Calculated properties

BFI⁺ → BF⁺ + I (gas phase) by ωB97M-V//ωB97X-D3(BJ) (remark: not checked against measurements) -> energy change on dissociation at 0 K 4.85 eV
(2×2)-O/Ru(0001) (0.25 ML, hcp hollow), F atom (bonded to Hf, and to Ru of the surface; one of 2 alike) of intact adsorbed HfF4, surface concentration Γ = 0.99 nm⁻² by PBEsol ΔSCF on r2SCAN+rVV10 geometries (remark: not checked against measurements) -> F 1s binding energy shift relative to F bonded to Hf in gas-phase HfF4 (work function of the adsorbate-free surface added) -3.29 eV
amorphous In-Ga-Zn-O (In:Ga:Zn = 4:2:3), O atom (bonded to 2 In, 1 Ga and 1 Zn; 2.67 Å from the defect) at interstitial H (charge -1; as H on metal; nearest metals In at 1.8 Å, In at 2.2 Å, Zn at 2.4 Å, In at 2.5 Å and In at 3.1 Å) by HSE06 on r2SCAN geometries (remark: such values missed their lab check; a learned potential made the glass; usually not the lowest form at this charge) -> NQCC C_Q for ¹⁷O -2.64 MHz
gaseous IrCp(C4H6), name: (butadiene)(cyclopentadienyl)iridium by binary-encounter-Bethe (BEB) theory on Hartree-Fock orbitals with an ωB97M-V threshold (remark: not checked against measurements; Hartree-Fock's electronic state may differ from DFT's) -> electron-impact TICS at 50 eV 25.2 Å², electron-impact TICS at 70 eV 26.5 Å², electron-impact TICS at 100 eV 25.8 Å², electron-impact TICS at 200 eV 20.4 Å², electron-impact TICS at 500 eV 12.0 Å², electron-impact TICS at 1000 eV 7.29 Å²
cubic silicon (Si) (No. 227), substitutional Sn on the Si site at the Lomer dislocation core, Burgers vector 1/2⟨110⟩, line along ⟨110⟩, glide plane (001), core structure: 5/7 ring, one defect per 15.4 Å of line by HSE06 on r2SCAN geometries (remark: not checked against measurements; the crystal between the cell's cores is strongly sheared) -> equilibrium charge state q at the dislocation core for E_F = E_VBM + E_g/2 0.00 e, ground-state charge of the defect in bulk material away from the dislocation, E_F at the middle of the band gap 0.00 e
SiMe3Cl adsorbed on fluorinated rutile TiO2(110), with 5.2 terminal F and 5.2 bridging F per nm², molecularly adsorbed at 0.87 per nm² by rev-vdW-DF2//r2SCAN+rVV10 (remark: not checked against measurements; depends on the slab's thickness; the surface is metastable, as it has a lower form) -> binding energy to the surface (negative if bound) -0.30 eV
C(CH3)CH2CH2CHCH ring adsorbed on Rh(211) by rev-vdW-DF2 (remark: this method missed its lab check) -> formation energy (reference species: CH4(g), H2(g)) 3.51 eV
OH adsorbed on Co/Si-terminated CoSi(100) precovered with 15.4 Si per nm², 1.17 nm² cell by rev-vdW-DF2 (remark: this method missed its lab check on clean surfaces; the surface itself rearranges) -> formation energy (reference species: H2O(g), H2(g)) -1.25 eV, change in adsorption energy relative to the clean surface (positive = weaker binding) -0.40 eV
bare monoclinic HfO2(001), O atom (bonded to H and C, and to 2 Hf of the surface; donating an H bond to O) of intact adsorbed EtOH, coverage 0.95 per nm² by PBEsol ΔSCF on r2SCAN+rVV10 geometries (remark: not checked against measurements; the surface is metastable, as it has a lower form; at best metastable, as a reacted form is lower) -> core-level O 1s binding-energy shift (relative to O bonded to H and C in gaseous EtOH) 0.53 eV
the gas-phase reaction Bi(OMe)3 → Bi(OMe)2 + OMe by a collision-limit estimate on r2SCAN-D4//PBE0-D3(BJ) (remark: not checked against measurements) -> upper limit of log10 k∞ (k∞ in s⁻¹) at 200 °C -8.8, upper limit of log10 k∞ (k∞ in s⁻¹) at 300 °C -3.9, upper limit of log10 k∞ (k∞ in s⁻¹) at 400 °C -0.5
MoOF4* + Al* -> MoOF3* + AlF* on Mo (110) by optB88-vdW//rev-vdW-DF2 (remark: this method puts whole depositions too far uphill) -> reaction energy for separately adsorbed reactants and products -1.27 eV
Br2 on NH-terminated TiN(111), with 1 ML NH in the next-layer N sites, coverage 1.08 per nm², reacted: split into Br (on Ti) and Br (unbound), 1 Br-Br bond opened by RPBE (remark: an idealized termination) -> d_min(Br_ads-Ti_surf) 2.39 Å
amorphous Al2O3 with 7.2 OH/nm², reaction O-[C4H12NSi]* + AlMe3 → O-AlMe2* + [C4H12NSi]Me (AlMe3 = trimethylaluminium) at a full inhibitor layer of bis(dimethylamino)dimethylsilane (bound by SiMe2(NMe2)2 + H* → SiC4H12N* + C2H7N; 1.8 per nm²), 1.11 nm² supercell, gas pressure 10 Pa by transition-state theory on HSE06-D3(BJ)//r2SCAN+rVV10 (remark: not checked against measurements; from a constrained structure, not a true saddle; one patch of a glass that a learned potential made; the slab has a lower form; with estimated vibrations) -> log10(r_net / s⁻¹) per site at 150 °C, competing reactions neglected -10.9, log10(r_net / s⁻¹) per site at 250 °C, competing reactions neglected -6.5, log10(r_net / s⁻¹) per site at 350 °C, competing reactions neglected -5.3
isolated Cl adatom on the bare AlN(10-10) surface by r2SCAN+rVV10 (remark: not checked against measurements) -> adsorption energy relative to the free atom (negative = bound) -3.263 eV
a-InGaZnO4, Zn atom (bonded to 4 O; 3.19 Å from the defect) at an O vacancy (charge +2; the missing O was bonded to 1 In, 1 Ga and 1 Zn; nearest metals Zn at 2.3 Å, In at 2.6 Å, Ga at 2.7 Å, Zn at 3.2 Å and In at 3.4 Å) by LAK on r2SCAN geometries (remark: such values missed their lab check; a learned potential made the glass; the sign means little, as η is near 1) -> QCC C_Q for Zn-67 23.8 MHz
reaction Sc(MeCp)2* → Sc(cyclo[C(CH2)CHCHCHCH])(MeCp)* + H* on Al/Sc-terminated Al3Sc(111) by optB88-vdW//rev-vdW-DF2 (remark: the same calculation in rev-vdW-DF2 missed its lab check) -> forward activation barrier from the adsorbed reactant 1.23 eV